Computed values

formula, space group, case, functional, remark, surface formation energy [J m-2]
NbNi6As, Pm-3m, "(100) surface, no spin", r2SCAN, -, 1.8
Cu2Sc2O5, "Pna21, #33", (203) surface plane, r2SCAN, may be polar, 1.3
Fe3Ge, "Pm-3m, #221", (110) surface plane, r2SCAN, -, 2.1
Ba2AgGaO4, "P4/mmm, #123", (110) surface plane, r2SCAN, -, 0.8
IrPt3Si2, P-62m, (10-11) surface, r2SCAN, -, 1.5
NaSrCaInO4, P2/c, (10-1) surface, r2SCAN, -, 0.7
Y4C7, "P21/c, #14", (10-2) surface plane, r2SCAN+rVV10, -, 1.1
La5ThAlGe5, "P21/m, #11", (23-1) surface plane, PBEsol, -, 1.0